GGA-PBEsol predicts that Br4Cu2LiNa (space group I222, No. 23) (remark: doubtful: it relaxed to a cell whose proportions differ from the given one's by over 8%) has a formation energy of -0.94 eV/atom.

GGA-PBEsol predicts that AlPt2SiZn4 (space group P-6m2, No. 187) has a volume of 15.1 A^3/atom.

AM05 predicts that As4Ge3 (space group P-43m, No. 215) (on the lattice of Sn3As4) has a calculated VBM–CBM gap of 0.00 eV.

HSE predicts that MoRh (space group P21/m, No. 11) has a calculated VBM–CBM gap of 0.00 eV. In experiments on MoRh (phase not stated), the band gap is 0 eV (a metal, no gap).

HISS predicts that Hf3Te (space group Pm-3m, No. 221) has a density of states N(E) averaged over approximately E_F ± 0.2 eV of 0.668 states/eV per atom and a Fermi velocity averaged over the Fermi surface of 4.191 10⁵ m/s.

r²SCAN gives KP3 (space group I4/mcm, No. 140) (on the lattice of RbP3) (remark: without LO-TO splitting) a maximum zone-center phonon frequency (no LO-TO splitting) of 814 1/cm.

MGGAC predicts that CeHSe (space group P63/mmc, No. 194) has a calculated VBM–CBM gap of 0.00 eV.

GGA-PBEsol gives ordered MgS0.5Se0.5 (space group P-4m2, No. 115) (+1.5% biaxial strain in the (100) plane, other dimensions held) a strain energy of 3.898 meV atom⁻¹ and a ⟨σ_∥⟩ (tension positive) of 1.700 GPa.